First-principles data

GaP (F-43m), Cd substituting for Ga at the (111) coherent twin boundary, rotation twin, q = -1 by r2SCAN (VASP) => Bader charge of Cd (on the site nearest the fault plane) 0.6 e, shortest Cd-P distance (on the site nearest the fault plane) 2.500 Å, displacement of Cd off its site (on the site nearest the fault plane) 0.01 Å, Bader charge of Cd (far from the fault) 0.6 e, shortest Cd-P distance (far from the fault) 2.495 Å, displacement of Cd off its site (far from the fault) 0.00 Å
one cadmium atom on free-standing monolayer 1H-WSe2 with one tungsten vacancy, adatom binding site reached from the lower side by r2SCAN+rVV10 => Bader charge of Cd 0.81 e, Hirshfeld moment of Cd 0.05 μB, net spin moment 2 μB, shortest Cd-Se distance 2.71 Å
Pt (Fm-3m), Cd substituting for Pt at the unstable stacking fault for 1/6[11-2] slip on (111) by r²SCAN => Bader charge of Cd (on the site nearest the fault plane) 0.75 e, distance from Cd to its nearest atom (on the site nearest the fault plane) 2.797 Å, Bader charge of Cd (far from the fault) 0.76 e, distance from Cd to its nearest atom (far from the fault) 2.798 Å, relaxation volume (far from the fault) 2.8 Å³
single Cd atom on freestanding pristine monolayer 1T-ZrS2, at the relaxed adatom position by r2SCAN+rVV10 => Bader charge of Cd 0.35 e, Hirshfeld moment of Cd 0.00 μB, net spin moment 0 μB, shortest Cd-S distance 2.98 Å
Ru (P63/mmc), Cd on Ru's site at the top of the slip by 1/3[-12-10] on (10-10) by r²SCAN => Bader charge of Cd (on the site nearest the fault plane) 0.28 e, distance from Cd to its nearest atom (on the site nearest the fault plane) 2.599 Å, Bader charge of Cd (far from the fault) 0.25 e, distance from Cd to its nearest atom (far from the fault) 2.712 Å, relaxation volume (far from the fault) 5.0 Å³
one Cd atom on free-standing graphene with a four-atom hole (one C and its three neighbours) whose 6 rim atoms each carry one H, where it lands by r2SCAN+rVV10 => Bader charge of Cd 0.04 e, Hirshfeld moment of Cd 0.00 μB, net spin moment 2 μB, shortest Cd-C distance 3.48 Å
InP (F-43m), Cd on In's site at the intrinsic stacking fault on (111), charge -1 by r2SCAN (VASP) => Bader charge of Cd (on the site nearest the fault plane) 0.6 e, shortest Cd-P distance (on the site nearest the fault plane) 2.566 Å, displacement of Cd off its site (on the site nearest the fault plane) 0.00 Å, Bader charge of Cd (far from the fault) 0.6 e, shortest Cd-P distance (far from the fault) 2.562 Å, displacement of Cd off its site (far from the fault) 0.02 Å
one Cd atom on a freestanding ML h-BN membrane with a single B-site vacancy (V_B), at the relaxed adatom position by r2SCAN+rVV10 => Bader charge of Cd 1.13 e, Hirshfeld moment of Cd 0.06 μB, net spin moment 1 μB, shortest Cd-N distance 2.06 Å
W (Im-3m), Cd substituting for W at the unstable stacking fault for 1/2[11-1] slip on (112) by r²SCAN => Bader charge of Cd (on the site nearest the fault plane) -0.19 e, distance from Cd to its nearest atom (on the site nearest the fault plane) 2.741 Å, Bader charge of Cd (far from the fault) -0.13 e, distance from Cd to its nearest atom (far from the fault) 2.802 Å, relaxation volume (far from the fault) 2.6 Å³
Cd atom inserted into amorphous Al2O3, charge state 0, ground-state site in each structural model, averaged over models by r²SCAN (remark: a learned potential made the glass) => Bader charge of Cd 0.14 e, net spin moment 0 μB
Cd-atom interstitial in amorphous SiCN:H film material with hydrogen concentration of 39 at.%, charge state +2, ground-state site in each structural model, averaged over models by r²SCAN (remark: the glass is a bond-switching model) => Bader charge of Cd 1.06 e, net spin moment 0 μB
ZnO (P6_3mc), Cd_Zn at the (10-10) IDB* inversion domain boundary, net charge 0 e by r²SCAN => Bader charge of Cd (on the site nearest the fault plane) 1.22 e, distance from Cd to its nearest atom (on the site nearest the fault plane) 2.14 Å, Bader charge of Cd (far from the fault) 1.22 e, distance from Cd to its nearest atom (far from the fault) 2.16 Å, relaxation volume (far from the fault) 7.6 Å³
Cu (Fm-3m), Cd_Cu at the (111) intrinsic stacking fault by r²SCAN => Bader charge of Cd (on the site nearest the fault plane) 0.19 e, distance from Cd to its nearest atom (on the site nearest the fault plane) 2.599 Å, Bader charge of Cd (far from the fault) 0.19 e, distance from Cd to its nearest atom (far from the fault) 2.598 Å, relaxation volume (far from the fault) 8.5 Å³
Cd atom inserted into amorphous SiO2, charge state +1, ground-state site in each structural model, averaged over models by r²SCAN (remark: a learned potential made the glass) => Bader charge of Cd 0.86 e, net spin moment 1 μB
InAs (F-43m), Cd substituting for In at the (110) antiphase boundary, after a lateral shift from the ideal structure, charge state -1 by r²SCAN => Bader charge of Cd (on the site nearest the fault plane) 0.37 e, distance from Cd to its nearest atom (on the site nearest the fault plane) 2.631 Å, Bader charge of Cd (far from the fault) 0.56 e, distance from Cd to its nearest atom (far from the fault) 2.636 Å